Q: What does rev-vdW-DF2 give for SO2Cl2 (Fdd2) (pressurized to 2 GPa) (remark: doubtful: it relaxed to a cell whose proportions differ from the given one's by over 8%)?
A: The electron effective mass is 1.05 m_e.

Q: What does rev-vdW-DF2 give for Zr4NiPd3Sn4 (Fmm2)?
A: The formation energy is -0.39 eV/atom.